1. Hf7Sr2O16 (R-3), temperature: 300, mass of: Hf, mass: 91.2: Boltzmann equation in the hybrid HSE06, with Hf's mass set to 91.2 average κL at 300 K (HSE06 BTE, one element's mass modified) 5.89 W/m·K, κL along the highest-κL direction with one element's mass modified (BTE, HSE06, 300 K) 6.52 W/m·K, lattice thermal conductivity along the least conductive direction at 300 K (BTE, HSE06, atomic mass of one element changed) 5.57 W/m·K, lattice thermal conductivity anisotropy ratio κ_max/κ_min at 300 K (BTE, HSE06, one element's mass changed) 1.17, isotopically pure κ_lat at 300 K (orientational average, phonon BTE, HSE06, mass substitution on one element) 5.90 W/m·K, mean relative phonon linewidth at 300 K (BTE, HSE06, one element's mass changed) 2.37 %
2. Ag2GeTe3 (Cmc2_1): HSE06+D3 atomic volume 30 Å³ per atom
3. AgMgLa (P-62m): DFT (r2SCAN) shear modulus G 14 GPa, elastic modulus 38 GPa
4. Sr4Cu2O7 (P21/c): BSE on r²SCAN X-ray linear dichroism (XLD) at the oxygen K edge 3.86 Mb, Bethe-Salpeter exciton binding energy Eb of the first O 1s absorption peak 1.6 eV
5. Hf2Ni3 (I4/mmm): r²SCAN+rVV10 bulk modulus K 172 GPa
6. Ga2V5C3(01-18) surface (R-3m): DFT (r2SCAN) surface energy γ 2.3 J m⁻²
7. Au4Ag3 (Immm): Ziman's formula (on r²SCAN's electron-phonon coupling, with PBEsol's spin-orbit correction) temperature coefficient of the phonon-limited resistivity at 300 K (r2SCAN, with any spin-orbit correction) 0.343 % per K
8. TmFe5B2 (Immm): DFT (r2SCAN) (remark: 4f moments left out) magnetization M 1.3 μB per atom
9. scheelite-type zirconium germanate: DFT (r2SCAN) phononic thermal conductivity κph parallel to the crystallographic a axis at 300 K from the BTE at the r2SCAN level 15.12 W/m·K, lattice contribution to the thermal conductivity along b at 300 K (Boltzmann transport, r2SCAN meta-GGA) 15.12 W/m·K, r2SCAN BTE lattice thermal conductivity along c at 300 K 9.52 W/m·K, phonon MFP at 50% of cumulative κL at 300 K from the Boltzmann transport equation with r2SCAN 33.4 nm, isotopically pure average lattice thermal conductivity at 300 K (r2SCAN, BTE) 13.55 W/m·K, τ_4ph⁻¹/τ_tot⁻¹ for heat-carrying modes (r2SCAN-BTE, T = 300 K) 2.0 %
10. InAuSe2 (I-42m), gap: HSE06, wavelength: 248, thickness: 500: r²SCAN with independent particles and HSE06's gap spread of the absorption onset energy E_onset between polarisations 0.20 eV, absorption coefficient at 248 nm 98.72 per μm, photovoltaic efficiency limit for an absorber thickness of 500 nm 6.3 %, high-frequency dielectric constant ε∞ in the independent-particle approximation 7.09
11. MnCaSiO4 (Pnma): r²SCAN+U calculated density 3.47 g/cm^3, energy above the convex hull of competing phases -19 meV per atom [experiment: density = 3.48 g/cm³ (glaucochroite)]
12. Ga2Pr2Ge (Cmcm): DFT (r2SCAN) (remark: 4f moments left out; the magnetic order is undecided) magnetization M 0.0 μB per atom